DFT results

lead iron niobium oxide (Pb2FeNbO6) (Fm-3m)
functional: r2SCAN
maximum spin magnetic moment on a single atom: 4.137 μB
experiment: PbFe0.5Nb0.5O3 (alloy, rhombohedral perovskite, R3): ordered moment = 2.55 μB (polycrystal, for Fe, 4.2 K, neutron diffraction)

K2BaCuN6O12 (Fmmm)
functional: r2SCAN
maximum spin magnetic moment on a single atom: 0.554 μB

RbCuMnS2 (I-4m2)
functional: LDA
maximum spin magnetic moment on a single atom: 3.974 μB

CuN3C3H4Cl (P-1), neutral carbon interstitial (C_{i}), 24 atoms/cell
functional: PBEsol+SOC
remark: doubtful: differences from other cells or methods may come from unequal k-meshes, smearings or other settings
maximum spin magnetic moment on a single atom: 0.689 μB